According to rev-vdW-DF2, single Cr atom on free-standing monolayer 1H-TaS2 with one S of the top layer substituted by O (landing site for approach from below) (remark: the same calculation in r2SCAN+rVV10 missed its lab check) has a Δz from the sheet mid-plane (positive upward) of -2.12 angstrom.

According to LDA on PBEsol geometries, randomly placed Fe atoms on Si sites in FeSi2 (P4/mmm) (6.2 per 100 lattice sites, or 9% of the Si sites, begun with parallel moments) has an average magnitude of the atomic magnetic moments of 0.11 Bohr magnetons and a maximum absolute atomic magnetic moment of 1.90 Bohr magnetons.